First-principles data

With DFT (r2SCAN), we obtain for a free-standing 0.44 nm diameter [111] nanowire of RuAl [Pm-3m] (6 atoms per repeat, as Al3Ru3) (remark: magnetic here, unlike the bulk, perhaps spuriously) a density of states at the Fermi level of 0.831 states/(eV atom). Calculations on a freestanding (110) thin film (t = 1.34 nm) of Mo [Im-3m, no. 229] (6-layer slab) with RPBE on rescaled r2SCAN geometries yield a density of states at the Fermi level of 0.792 states/(eV atom). Calculations on randomly placed interstitial H atoms in NiSi [Pnma] (6.2 per 100 lattice sites) with DFT (PBEsol) yield a density of states at the Fermi level of 0.30 states/(eV atom). With DFT (PBEsol), we obtain for randomly distributed Si vacancies in TiSi2 [Cmcm, no. 63] (Si-site fraction 5%, overall site fraction 3.0/100) a density of states at the Fermi level of 0.33 states/(eV atom). With PBEsol on rescaled r2SCAN geometries, we obtain for a free-standing 3.11 nm thick (111) film of Ir [Fm-3m] (14 atomic layers, with 7.8 H atoms/nm² adsorbed in an ordered layer on the top face) a density of states at the Fermi level (per atom of the conductor) of 0.997 states/(eV atom). Calculations on a random distribution of V on the Si sublattice of VSi2 [P6_222, no. 180] (Si-site fraction 9%, overall site fraction 5.8/100) with LDA on PBEsol geometries yield a density of states at the Fermi level of 0.56 states/(eV atom). With LDA on PBEsol geometries, we obtain for randomly distributed Ir_Al substitutional defects in AlIr [Pm-3m, no. 221] (Al-site fraction 12%, overall site fraction 6.1/100) (remark: a cell changed shape, which a film might not allow) a density of states at the Fermi level of 0.35 states/(eV atom). With RPBE on rescaled PBEsol geometries, we obtain for a free-standing [110] NW (diameter 1.26 nm) of Pt [Fm-3m, no. 225] (23-atom repeat unit) a density of states at the Fermi level of 1.73 states/(eV atom).